Simulation summary

PbSn2SSe2 (P3m1), Bi on the Sn site (next to 3 S and 3 Se), 25% Bi by rVV10 (remark: doubtful) -> total magnetic moment per cell 0.000 μB, largest local magnetic moment (spin contribution) 0.000 μB
HfPdSi, (001) film, about 11 Å thick, with Pb for the outermost Si by PBEsol -> work function φ 4.04 eV
ordered MoS1.5Se0.5 (Pm) by r2SCAN+D3(BJ) -> a-axis length 5.544 Å, cell length b 3.204 Å, c 6.524 Å, density ρ 5.482 g cm⁻³, average nearest-neighbor distance ⟨d_NN⟩ 2.419 Å, β (conventional cell) 106.4 degrees
Co3Ni2 (C2/m) by PBEsol -> a-axis length 7.699 Å, cell length b 3.479 Å, c 5.445 Å, density ρ 9.411 g cm⁻³, average nearest-neighbor distance ⟨d_NN⟩ 2.429 Å, β (conventional cell) 134.6 degrees
Hf3Zr3N4O6 (Cm), vanadium on the Hf site (site 3 of 3), 16.7% V by r²SCAN -> total magnetic moment per cell 1 μB, largest local magnetic moment (spin contribution) 0.843 μB
NbV, thin (100)-oriented layer, about 8 Å thick by PBE (remark: doubtful) -> a-axis length 4.284 Å, cell length b 4.633 Å, average nearest-neighbor distance ⟨d_NN⟩ 2.576 Å, thickness excluding van der Waals radii 6.225 Å
TiSe (Pnma), (001) surface, 6.3 Å film by r²SCAN -> work function φ 4.08 eV
HgZn4Se3Te2 (R3m), (11-20) surface, 6.2 Å film by PBEsol -> E_vac − E_CBM 3.86 eV
Hg3Zn2CdS3Se3 (P31m), neutral S-on-Se antisite defect, 36-atom cell, from the pure elements by PBE+D3(BJ) (remark: doubtful: it includes the strain energy of another functional's geometry) -> formation energy E_f -0.24 eV
AuCuSn2 (R3) by r²SCAN -> atomic volume 20.9 Å³ per atom
Mo3WS4Se4 (R3m), P substituting for Se (next to 3 Mo), 1 in 8 by PBE+D3(BJ) -> calculated max. energy gap near E_F 0.440 eV, calculated E_LUMO − E_HOMO 0.000 eV
NaSrAs (P-62m), neutral Sr vacancy, 27-atom cell by PBEsol (remark: doubtful: the moment doesn't fit the electron count, so bands are partly filled on this k-mesh) -> total magnetic moment per cell 0.604 μB, largest local magnetic moment (spin contribution) 0.045 μB
(100) In2AlAs3 surface (I-4m2), 6.3 Å film by PET-OMat-S (machine-learned potential) -> surface energy 0.55 J/m2
rock-salt sodium bromide, Pb on the Na site, 1 in 16 by PBEsol -> ΔE_sub 3.79 eV
(100) CdBiS2Br surface (C2/m), 13.2 Å film by r²SCAN -> E_vac − E_CBM 4.28 eV
(11-20) InAlO3 surface (R3c), 10.3 Å film by HSE06@PBE -> E_vac − E_CBM 4.47 eV
(010) α-cesium fluorosulfinate surface, 12.6 Å film by PBEsol -> ionisation energy 6.39 eV
Ga3AlAs4 (Amm2), neutral As-on-Al antisite, 32-atom cell, from the pure elements by PBE -> formation energy E_f 2.22 eV
(11-20) LiScS2 surface (P-6m2), 4.3 Å film by r²SCAN -> ionisation energy 5.77 eV
LiAg2 (P2/m), (001) surface, 6.7 Å film by PBE (remark: doubtful) -> DOS within ~0.2 eV of E_F 0.330 states/eV per atom
ordered Mg0.5Cd0.5S (R-3m), neutral Mg-on-Cd antisite defect, 28-atom cell by PBE -> calculated max. energy gap near E_F 1.483 eV, calculated E_LUMO − E_HOMO 1.483 eV
(11-20) EuAl2Si2 surface (P-3m1), 6.3 Å film by PET-OMat-S (machine-learned potential) -> surface energy 0.89 J/m2
(010) MnP-type palladium monogermanide surface (Pnma), 3.6 Å film by PBEsol -> work function φ 4.81 eV
Hf5ZrN6 (P-62m) by PBE (remark: without LO-TO splitting) -> highest phonon wavenumber at q = 0 (without LO–TO splitting) 631 cm-1
(11-20) Ga2AlAs3 surface (P3m1), 10.0 Å film by HSE06@PBE -> E_vac − E_CBM 4.04 eV
γ-HMnO2, neutral O vacancy (4-fold site), 32-atom cell by r²SCAN -> maximum change in position of a host atom 0.478 Å
ordered Ga0.25Al0.75P (P1), neutral Ga-on-P antisite defect (site 2 of 4), 32-atom cell by r²SCAN -> mean outward relaxation of the nearest neighbours around the defect 0.115 Å, maximum change in position of a host atom 0.142 Å
TaSiC2 (P3m1), As on the C site (site 4 of 6), 1 in 18 by PBE -> DOS within ~0.4 eV of E_F 0.367 states/eV per atom
Zr4GeC3 (P-43m) by PET-MAD-S 1.6 (machine-learned potential) -> atomic volume 18.8 Å³ per atom
NbWGe2Si2 (Cm), (010) surface, 8.2 Å film by r2SCAN+rVV10 (remark: doubtful: it includes the strain energy of another functional's geometry) -> surface energy 2.59 J/m2
(11-20) InGaAsSb surface (P3m1), 8.7 Å film by PBEsol -> ionisation energy 4.91 eV
HfSn2S5Se (Cm), 2D sheet, 2 layers by rev-vdW-DF2 (remark: doubtful) -> E_vac − E_CBM 5.69 eV